Simulation summary

L12 Pd3Ti, Au_Ti, 1 of 8 replaced | optB88-vdW (remark: doubtful) | D(E) averaged from about 0.4 eV below to about 0.4 eV above EF 0.446 states/eV per atom
GaS2 in P-1, sheet, 1 layer | vdW-DF-cx | E_vac − E_VBM 4.8 eV
Pt5FeV2 in Cmmm | GGA-PBEsol (remark: doubtful) | D(E) averaged from about 0.4 eV below to about 0.4 eV above EF 0.865 states/eV per atom | spin polarization ratio near the Fermi energy -39.21 % | highest spin moment of any atom 2.673 μB | mixing energy relative to VPt3 and VFe3 in the I4/mmm structure -55.24 meV atom⁻¹
MnSe2O5 in C2/c, (001) surface, 10.2 Å film | GGA-PBEsol | EA 3.3 eV
Sc8P3Te3S in R-3m, neutral P_i, periodic cell with 30 atoms | GGA-PBEsol | D(E) averaged from about 0.4 eV below to about 0.4 eV above EF 0.464 states/eV per atom
SrTl2O2 in R-3m, sheet, 1 layer | rVV10 | E_vac − E_VBM 5.2 eV
LaHfNbN3 in P21/m, (100) surface, 11.1 Å film | HSE06 hybrid DFT | computed Eg 0.0 eV
InRu4Hf5 in P4/mmm | HSE06 hybrid DFT | D(E) averaged from about 0.2 eV below to about 0.2 eV above EF 0.327 states/eV per atom
Cu2MgP2O8 in P1, neutral P_Cu (site 2 of 2), periodic cell with 26 atoms | HSE06 hybrid DFT | computed energy gap between occupied and unoccupied states 2.799 eV | total magnetization of the cell 0.000 μB | highest spin moment of any atom 0.768 μB
Rh4ScLa2P3 in P-4m2, Sb_P (8-fold site), 1 of 12 replaced | r2SCAN meta-GGA | D(E) averaged from about 0.4 eV below to about 0.4 eV above EF 0.574 states/eV per atom
Ni6CoFe in Fm-3m | r2SCAN meta-GGA | volume 11 Å^3/atom
BaMgPdAl in R3m | r2SCAN meta-GGA | volume 27 Å^3/atom
Ag2GeS3 in Imm2, (010) face, 11.6 Å thick film | BEEF-vdW | EA 5.2 eV
InPd2Y2, (100) slab, ~8 Å thick, outermost Pd replaced by Pt | r2SCAN meta-GGA | electron work function 3.2 eV
CaF2-type NiSi2, Pt_Si, 1 of 32 replaced | r2SCAN meta-GGA | substitution energy -1.4 eV
SrHOI in P6_3mc, Te_I, 1 of 8 replaced | GGA-PBEsol | substitution energy 2.3 eV
WUB4 in Cmmm, Sr_U, 1 of 4 replaced | r2SCAN-L (remark: doubtful) | total magnetization of the cell 4.995 μB
Co3PdN in Pm-3m, Ni substituting for Pd, 1 in 8 | GGA-PBEsol | D(E) averaged from about 0.4 eV below to about 0.4 eV above EF 1.109 states/eV per atom | spin polarization ratio near the Fermi energy -57.35 % | total magnetization of the cell 38.98 μB | highest spin moment of any atom 1.467 μB
Hg2Zn4S2TeSe3 in Cm | GGA-PBEsol | mixing energy relative to HgZn2SSe2 and HgZn2STe2 in the P3m1 structure 0.789 meV atom⁻¹
L12 PdCo3, (111) face, 8.3 Å thick film | GGA-PBEsol | D(E) averaged from about 0.2 eV below to about 0.2 eV above EF 0.993 states/eV per atom | spin polarization ratio near the Fermi energy -71.54 % | highest spin moment of any atom 1.801 μB
CoNbGe in P6_3mc, (11-20) face, 8.0 Å thick film | GGA-PBEsol | D(E) averaged from about 0.2 eV below to about 0.2 eV above EF 0.889 states/eV per atom
Ni2FeNb in I4/mmm, (100) face, 3.6 Å thick film | r2SCAN meta-GGA | D(E) averaged from about 0.2 eV below to about 0.2 eV above EF 0.888 states/eV per atom | spin polarization ratio near the Fermi energy 2.66 % | highest spin moment of any atom 2.580 μB
InNi2PdSb in P3m1, (11-20) face, 6.3 Å thick film | r2SCAN+rVV10 | electron work function 4.6 eV
InGa4Sb5 in Imm2, (100) surface, 8.8 Å film | HSE06 hybrid DFT | EA 3.8 eV